Computed values

wurtzite AlN (P63mc), vacancy of Al, charge -2, spin 1/2, about Cs symmetry, nucleus: N with 4 Al at 1.89 to 1.90 Å, 2.89 Å from the atom with the most spin, mean of 2 alike
functional: r2SCAN on HSE06 geometries
quadrupolar coupling constant C_Q for nitrogen-14: -0.05 MHz
∫(ρ↑ − ρ↓) dV over the atom's Voronoi cell: 0.036 electrons

beta-Si3N4, oxygen–oxygen defect pair (O_i–O_i), charge -1, spin 1/2, about C1 symmetry, nucleus: N with 3 Si at 1.68 to 1.73 Å, 2.39 Å from the atom with the most spin
functional: r2SCAN on HSE06 geometries
quadrupolar coupling constant C_Q for nitrogen-14: -1.76 MHz
∫(ρ↑ − ρ↓) dV over the atom's Voronoi cell: 0.070 electrons